First-principles data

At the TASK level, BeZn$_{3}$S$_{4}$ (#115) shows a hole mass (harmonic mean over directions) of 0.485 m_e.
At the PBEsol level, MgY$_{2}$Ni$_{2}$ (#71) (1.5 GPa) (remark: without LO-TO splitting) shows a top optical phonon of 285 cm⁻¹.
At the MACE-MPA-0 (machine-learned potential) level, Mg$_{3}$Y$_{2}$Mn (#123) shows a lowest optical phonon at the zone centre (negative if imaginary) of 71.21 cm⁻¹.
At the PBEsol level, Cs$_{2}$Ba$_{2}$BiSb (#115) (remark: doubtful) shows a mean electronic relative permittivity of 6.962 and a long-wavelength refractive index (mean over directions) of 2.639.